1. Al4 Ge2 La3 in C2/m: r²SCAN a 11.69 Å, unit cell dimension b 4.331 Å, lattice parameter c 8.752 Å
2. ordered Hf0.75Ti0.25Se2 in R-3m: HSE06+D3 calculated min. direct gap 0.718 eV
3. Ag1 Mg1 Sn1 (110) in F-43m, 13.7 Å thick film: HSE calculated bandgap energy 0.00 eV
4. ordered Y2ZrAs2.5P0.5 in Cm: MACE-MPA-0 (machine-learned potential) bulk modulus 91 GPa
5. In2 S4 Sc1 in C2/m: r2SCAN+D3(BJ) atomic volume 24.0 Å3/atom
6. TiNb4 in C2/m: GGA-PBEsol bulk modulus 169 GPa
7. Cd4ZnS5, (010) film, about 10 Å thick ({110} on the underlying cubic axes), with O for the outermost S: LDA calculated bandgap energy 0.82 eV
8. Co2 Cu5 in Immm: r2SCAN+rVV10 magnetic moment 0.54 μ_B/atom
9. C4 Hf1 Mo1 Zr2 in R3m: r2SCAN+SOC (remark: doubtful: it includes the strain energy of another functional's geometry) E_f -0.81 eV/atom
10. Cu1 Rh1 Sn1 Ti1 in F-43m: PET-OMat-S (machine-learned potential) wavenumber of the lowest-lying optical phonon at the Brillouin zone centre (negative if imaginary) 100.6 1/cm
11. C2 Sc1 Ta1 in Pmmn, neutral Sc vacancy (V_Sc), supercell size: 32 atoms: r²SCAN density of states N(E) averaged over approximately EF ± 0.4 eV 0.228 states/eV per atom
12. Al2 La1 Zn2 in I4/mmm: AM05 density of states N(E) averaged over approximately EF ± 0.4 eV 0.320 states/eV per atom